DFT results

Q: What does ωB97M-V//r²SCAN+rVV10 with a CCSD(T) cluster correction give for the reaction BH3(g) + H* → BH2* + H2(g) (exchange with a surface group; the two bonds swap partners) at a surface Si atom that is rebonded to a step on hydrogen-terminated Si(001)-2×1 surface with SB steps in the rebonded configuration (cell cross-section 4.73 nm² parallel to the surface) (remark: not checked against measurements)?
A: The E_ads before reaction (negative = bound) is -0.59 eV.

Q: What does r²SCAN+rVV10 give for the reaction O-MoCl4* + BH3 → O-MoHCl3* + BH2Cl (ligand swap with a co-reactant; following O-H* + MoCl5 → O-MoCl4* + HCl; the grafted Mo is bonded to one O of the surface) on α-cristobalite SiO2(101) with 4.9 single Si-OH groups per nm² (cell cross-section 1.63 nm² parallel to the surface) (remark: not checked against measurements)?
A: The E_ads before reaction (negative = bound) is -1.03 eV, the reaction energy with both reactants and products at infinite separation is -0.02 eV, the reaction energy ΔE, separated reactants → adsorbed products (before desorption) is -0.80 eV and the ΔE_des of the gaseous product is 0.78 eV.